## substitutional Sc on Al sites at the Al$_{3}$Sc(111)/TaN(0001) interface (WC-type TaN, N-terminated), most stable site, antisite density one per 0.87 nm², cells matched 1:4 at the surfaces, in-plane twist 0°, TaN strains -1.6% and -1.6%
r2SCAN results
remark: an idealized interface, with no sites tried inside the TaN
shortest Sc-N distance from the antisite atom: 2.10 Å
shortest Sc-Al distance from the antisite atom: 2.87 Å
Hirshfeld magnetic moment of the Sc antisite atom: 0.00 μB
Voronoi volume of the Sc antisite atom: 13.7 Å³